DFT results

trigonal ZnNi2Br6 (P-31m) (in the unit cell of CdNi2Br6) was studied in r²SCAN+rVV10 (remark: doubtful), where its hole conductivity effective mass (directional harmonic mean) equals 1.108 m₀.